Compound  Symmetry  Case  Functional  Remark  Result
TiSi3O8  P2/m  neutral Si vacancy (site 1 of 2), 48-atom cell, from the pure elements  r²SCAN  doubtful: it includes the strain energy of another functional's geometry  formation energy 15.23 eV
tin monocarbide  P63mc, hexagonal  neutral Li interstitial (Li_i), supercell size: 48 atoms, chemical potential limit: Sn-rich  PET-MAD-S 1.6+D3(BJ) (machine-learned potential)  -  formation energy -0.46 eV
In3Sr  P63/mmc, hexagonal  (0001)-oriented surface, 7.5 Å thick film  PBE+D3(BJ)  doubtful: it includes the strain energy of another functional's geometry  surface energy σ 0.71 J m⁻²
In5P2AsSb2  Cm  neutral P vacancy (site 2 of 2), 30-atom cell, from the pure elements  PET-OMat-S (machine-learned potential)  -  formation energy 2.03 eV
YLuB4C4  P4/m, tetragonal  neutral C self-interstitial (C_i), 40-atom supercell, referenced to the pure elements  r²SCAN  -  formation energy 3.15 eV
211 MAX phase vanadium aluminium carbide  -  (10-10)-oriented surface, 7.5 Å thick film  PET-OMAD-S (machine-learned potential)  -  surface energy σ 3.18 J m⁻²
ordered Sn0.5Ge0.25Si0.25  C2/m, monoclinic  -  PET-OMAD-S (machine-learned potential)  -  Hill-averaged shear modulus GH 23.41 GPa; Young's modulus (Voigt–Reuss–Hill average) 61.27 GPa; ν (Hill average) 0.309; estimated Vickers hardness (empirical correlation) 3.535 GPa; isotropic aggregate VP 4.075 km/s; isotropic aggregate VS 2.144 km/s
GaAl2As3  P3m1, trigonal  (11-20)-oriented surface, 10.1 Å thick film  PBE0@PBE  -  E_vac − E_VBM 5.97 eV